AM05 gives monoclinic W2AlInO8 (Cm, no. 8) a cell volume per atom of 11 Å3/atom.